## HfSSe, two-dimensional structure, +1.6% uniaxial strain along the shortest lattice vector
GGA-PBE results
remark: doubtful
conduction-band effective mass: 0.36 m_e